formula & case & theory & remark & result \\
\hline
AlN(0001) with 3/4 ML of F (1 ML = one per top-layer Al atom) & surface Al atom (bonded to 3 N, and to Cl of the adsorbate; 1.7 Å below the adsorbate-free surface's top heavy atom; one of 2 alike) beside intact adsorbed AlCl3, surface coverage 1.00 nm⁻² & r²SCAN ΔSCF on r²SCAN+rVV10 geometries & its lab check passed, but had no case like this; the slab has an unscreened polarization field; partly dissociated, with a bond stretched by over 18%; the slab's own field lowers the top's lines by roughly 0.55 eV against the substrate's; its calibration, in a metal, may not carry over; at best metastable, as a reacted form is lower; a bond of the surface opens & core-level Al 2p3/2 binding energy (from the vacuum level of the adsorbate-free surface, calibrated to one measured line) 80.21 eV \\
MgO & Li incorporated on the Mg sublattice paired with a Mg vacancy, charge -1, spin 1, about C2v symmetry, nucleus: Mg with 6 O at 2.02 to 2.20 Å, 2.2 Å from the atom with the most spin, mean of 2 alike & hybrid DFT (HSE06) & the isotropic part lacks core polarization & principal ²⁵Mg hyperfine value (smallest in size) 1.25 MHz; principal ²⁵Mg hyperfine value (middle in size) 2.80 MHz; principal ²⁵Mg hyperfine value (largest in size) 2.81 MHz \\
amorphous TiSi2O6 & reaction Si-O + NH3 → Si-NH2 + H-O of one molecule with one Si-O bond, at one 1.6 Å bond picked as typical, with the attacked Si bonded to 4 O, and the leaving O to 1 Si and 2 Ti at angles of 100° and 151° to the bond & PBE0-D3(BJ) on r²SCAN+rVV10 geometries & barely checked against measurements; a learned potential made the glass; other bonds change too; probably about 0.2 eV too low, to judge by coupled cluster on molecules; the search is unsure in glasses with a metal; includes the molecule's move from another atom, where it may react more easily; the attacked bond doesn't fully break & activation barrier (from the molecule's lowest state beside the bond) 2.25 eV \\
amorphous multicomponent oxide with In, Ga and Zn cations in a mole ratio of 3:1:1 & In atom (with a share of the trapped electrons; neighbours O at 2.12, 2.23, 2.25 and 2.28 Å; H at 2.03 Å; nearest metal Ga at 2.76 Å; 1.98 Å from the defect) at an O vacancy with one H 2.8 Å away (charge -1; as H on metal; the missing O was bonded to 3 In and 1 Ga; the metals nearest to the vacant site are Ga at 1.4 Å, In at 2.0 Å, In at 2.5 Å, In at 3.6 Å and Ga at 3.9 Å) & HSE06 on r²SCAN geometries & such values missed their lab check, which had only other elements; a learned potential made the glass; metals trap two of the electrons, and in HSE06 such forms are almost never as stable as charge +1 & quadrupole coupling C_Q of ¹¹⁵In 230 MHz; field-gradient asymmetry η 0.52 \\